{"compound": "AuNi2Sn", "space_group": "No. 123", "system": "+2.4% biaxial strain in the (001) plane", "method": "DFT-PBE", "cell volume per atom [Å^3/atom]": 15.1}
{"compound": "SeTeW", "system": "atomically thin sheet", "method": "DFT-PBEsol", "average in-plane Young's modulus Y2D [N/m]": 111.7}
{"compound": "NaSi", "space_group": "Pm-3m", "method": "vdW-DF-cx", "heat of formation [eV/atom]": 0.41}
{"compound": "As3Ga4In3Sb4", "space_group": "No. 160", "system": "+3% uniaxial strain along [0001]", "method": "DFT-PBE", "cell volume per atom [Å^3/atom]": 30.4}